Simulation summary

Within HSE06 on r²SCAN geometries, an H atom (of a hydroxyl; nearest O at 0.997 and 1.71 Å; its O has Ga at 1.86 Å (which has 5 O), Ga at 1.94 Å (5 O)) at interstitial H (charge +1; as a hydroxyl; nearest metals Ga at 2.3 Å, Ga at 2.3 Å, Ga at 2.5 Å, Ga at 3.3 Å and Ga at 3.3 Å) in amorphous Ga-Zn oxide (Ga:Zn = 5:1) (remark: such values missed their lab check, which had only other elements; a learned potential made the glass) is found to have a quadrupolar coupling C_Q(²H) of 0.198 MHz and a ηQ of 0.18.
An H atom (neighbours In at 1.84 Å (which has 5 O), In at 2.00 Å (5 O); nearest O at 2.66 and 2.83 Å) at an O vacancy holding one H (charge +1; as H on metal; the missing O was bonded to 3 In; nearest metals In at 2.1 Å, In at 2.2 Å, In at 2.9 Å, In at 3.7 Å and In at 3.7 Å) in amorphous In-Ga-Zn oxide (In:Ga:Zn = 4:1:1) was studied in LAK on r²SCAN geometries (remark: such values missed their lab check, which had only other elements; a learned potential made the glass; the sign means little, as η is near 1), where its quadrupolar coupling C_Q(²H) equals 0.040 MHz and its ηQ equals 0.88.